* Cl-terminated α-cristobalite SiO2(101) (4.9 Cl nm⁻²), etch step (*O)2SiCl2 + Cl2(g) → (*O)SiCl3 + *OCl (Cl2 breaking the Si-O back bond; once the site has reacted with 1 HCl), 1.63 nm² slab model: r²SCAN+rVV10 slab HOMO energy vs. vacuum before the reaction step -8.29 eV, vacuum-referenced lowest unoccupied eigenvalue of the slab prior to the step -1.85 eV, Δμz per cell (surface with adsorbed products − initial surface, z pointing out of the surface) 0.18 e Å
* hydroxylated m-ZrO2(-111) with 4.5 bridging OH per nm², reaction O-H* + Zr(OtBu)4 → O-Zr(OtBu)3* + tBuOH (first ligand exchange), lateral cell size 1.33 nm²: r²SCAN+rVV10 slab HOMO energy vs. vacuum before reaction -6.53 eV, lowest unoccupied eigenvalue of the slab prior to the step (E_vac = 0) -2.10 eV, change in outward dipole moment per cell from the initial surface to the transition state 0.61 e Å